Simulation summary

DD-PBE0 on HSE06 geometries predicts that N_Si in β-Si3N4 (space group P6_3/m) (q = +2, S = 1/2, approximate Cs symmetry) has a total spin population on the N atoms of 0.98 electrons and a total spin population on the Si atoms of 0.02 electrons.